r²SCAN+D4 run on 3R β-CuCNS, uniaxial [11-20] strain of +2% finished: lowest zone-center optical phonon frequency (negative if imaginary) = 118.7 1/cm, mean clamped-ion dielectric constant = 4.632, n_avg (long-wavelength limit, mean over directions) = 2.152
DFT (r2SCAN) run on Sn₈RuMn₃ (No. 89) finished: magnetic moment = 0.8 Bohr magnetons per atom
PBEsol on HSE06 bands + SOC run on orthorhombic silicon(IV) sulfide (No. 72) finished: directionally averaged electron mobility at 300 K = 80.86 cm² V⁻¹ s⁻¹, 300 K hole mobility μp, avg. over crystal directions = 26.56 cm² V⁻¹ s⁻¹
GW (G0W0@HSE06) run on Sn₂Cd₂AsP₃ (No. 5) finished: calculated minimum vertical band gap = 1.030 eV